Relaxed structures from a DFT study of the gas-phase protolysis Hf(CH3O)(NH2)3 + NH3 → Hf(NH2)4 + CH3OH

They can include metastable forms and fragments. Learned potentials proposed many of the starting structures.

The reactants' complex (1 C, 12 H, 1 Hf, 4 N and 1 O atoms, singlet), relaxed in ωB97X-D3(BJ):
19
pbc="F F F"
Hf -0.523 0.355 -0.167
C 0.439 -2.368 1.503
H 0.177 -2.323 2.577
H 0.006 -3.297 1.088
H 1.541 -2.454 1.433
O -0.026 -1.25 0.826
N -0.062 2.187 0.713
H -0.756 2.691 1.25
H 0.773 2.754 0.673
N -2.569 0.353 0.094
H -3.091 -0.34 0.613
H -3.221 1.036 -0.271
N -0.439 0.243 -2.247
H 0.319 0.411 -2.893
H -1.271 0.045 -2.787
N 1.911 0.487 -0.566
H 2.213 -0.356 -1.042
H 2.19 1.286 -1.125
H 2.39 0.539 0.326
